{"formula": "LuIrAl intermetallic", "sg": "P-62m", "xc": "TM", "V/N [Å³/atom]": 18.0}
{"formula": "InSb", "sg": "R3m", "case": "on the lattice of BiSb", "experiment": "unstrained InSb (F-43m): transverse speed of sound 1.91 km/s (293 K); unstrained InSb (zinc blende, F-43m): Debye temperature 206 K (average value)", "xc": "vdW-DF-C09", "transverse wave speed cT in a polycrystalline solid [km s⁻¹]": 1.367, "elastic-constant Debye temperature TD [K]": 141.1}
{"formula": "C14H8Se2", "sg": "Pbca", "case": "P = 2 GPa", "xc": "N12", "effective mass of electrons [m_0]": 2.01}
{"formula": "C15H26O3S", "sg": "P1", "case": "P = 1 GPa", "xc": "evGW0@r2SCAN", "remark": "doubtful: the cell may not be fully relaxed", "calculated minimum direct energy gap [eV]": 7.404}
{"formula": "Ta2Ir intermetallic", "sg": "I4/mmm", "case": "[001] axis strained uniaxially by +2%", "xc": "WC", "calculated band gap [eV]": 0.00}
{"formula": "TiAsSe4", "sg": "P2/m", "case": "in the TiAsS4 lattice", "xc": "r2SCAN+D3(BJ)", "D(E) averaged from about 0.2 eV below to about 0.2 eV above EF [states/eV per atom]": 0.373}
{"formula": "Nb3TiS4Se4", "sg": "P3m1", "case": "P = 4.5 GPa", "xc": "r2SCAN+D3(BJ)", "remark": "doubtful", "net magnetic moment μ [μ_B/atom]": 0.20}
{"formula": "SbNSe", "sg": "P21/c", "case": "+1% biaxial strain in the (001) plane", "xc": "rev-vdW-DF2", "directionally averaged hole effective mass (harmonic mean) [m_0]": 0.293, "E_strain [meV/atom]": 0.007, "average in-plane stress (σxx + σyy)/2 (tensile > 0) [GPa]": 0.099}
{"formula": "Pb2CoVO6 (lead cobalt vanadium oxide)", "sg": "Fm-3m", "case": "in the Pb2CoNbO6 lattice", "xc": "mBEEF", "remark": "doubtful: the cells may be in different spin or electronic states, so their differences needn't come from the stated change", "net magnetic moment μ [μ_B/atom]": 0.40}
{"formula": "FeCoPt intermetallic", "sg": "Pnma", "xc": "vdW-DF-cx", "remark": "doubtful: it includes the strain energy of another functional's geometry", "formation energy [eV atom⁻¹]": -0.06}
{"formula": "Ni2AgCu2In", "sg": "P-6m2", "xc": "LDA", "reflectance (589 nm) [%]": 57.01, "optical constant n at 589 nm": 2.311, "k (589 nm)": 3.246, "optical constant n at 193 nm": 1.210, "k (193 nm)": 1.886}
{"formula": "K2NaLaF6 (potassium sodium lanthanum fluoride)", "sg": "P4/mbm", "xc": "vdW-DF-cx", "remark": "doubtful: it includes the strain energy of another functional's geometry", "formation energy [eV atom⁻¹]": -3.31}
{"formula": "CdCu2SiSe2Te2", "sg": "Fmm2", "case": "ε_biax = -2.25% in the (100) plane, all other strains zero", "xc": "r²SCAN", "E_strain [meV/atom]": 11.61, "average in-plane stress (σxx + σyy)/2 (tensile > 0) [GPa]": -3.361}
{"formula": "CoCuO4", "sg": "Cmmm", "xc": "HSE", "D(E) averaged from about 0.2 eV below to about 0.2 eV above EF [states/eV per atom]": 0.133, "near-EF spin polarization [%]": -100, "highest spin moment of any atom [Bohr magnetons]": 1.112}
{"formula": "Au2AgIn2Sn intermetallic", "sg": "R3m", "case": "(0001)-plane biaxial strain: -2.4%", "xc": "mTASK", "D(E) averaged from about 0.2 eV below to about 0.2 eV above EF [states/eV per atom]": 0.291}
{"formula": "CoPTe", "sg": "P213", "xc": "PET-OMAD-S (machine-learned potential)", "aggregate compressional wave velocity VP [km s⁻¹]": 5.799, "transverse wave speed cT in a polycrystalline solid [km s⁻¹]": 3.436, "elastic-constant Debye temperature TD [K]": 448.6}
{"formula": "D019 Co3W", "sg": "P6_3/mmc", "case": "(10-10)-plane biaxial strain: +1.6%", "xc": "HSE", "net magnetic moment μ [μ_B/atom]": 0.79}
{"formula": "Nb3Au2 intermetallic", "sg": "I4/mmm", "case": "[001] axis strained uniaxially by -3%", "xc": "AM05", "D(E) averaged from about 0.2 eV below to about 0.2 eV above EF [states/eV per atom]": 0.651}
{"formula": "RhPd4Zn5", "sg": "P4/mmm", "case": "+2% uniaxial strain along [001]", "xc": "vdW-DF2", "D(E) averaged from about 0.2 eV below to about 0.2 eV above EF [states/eV per atom]": 0.360, "E_strain [meV/atom]": 1.110, "uniaxial stress (tension positive) [GPa]": 1.266}
{"formula": "Hf4CdGaN2 (hafnium cadmium gallium nitride)", "sg": "P-6m2", "xc": "r²SCAN", "D(E) averaged from about 0.2 eV below to about 0.2 eV above EF [states/eV per atom]": 0.329}
{"formula": "AgSi2Bi2As", "sg": "Cc", "xc": "r²SCAN", "V/N [Å³/atom]": 28.0}
{"formula": "In5BiSe9 (indium bismuth selenide)", "sg": "Cm", "xc": "r2SCAN+D3(BJ)", "V/N [Å³/atom]": 26.3}
{"formula": "In4BiAs2Sb", "sg": "C2", "xc": "TM", "remark": "doubtful: it includes the strain energy of another functional's geometry", "total-energy difference E − E(ordered P-4m2) [meV/atom]": 0.686}
{"formula": "Y3NbO7 (yttrium niobium oxide)", "sg": "Pnma", "xc": "MACE-MPA-0+D3(BJ) (machine-learned potential)", "V/N [Å³/atom]": 13.4}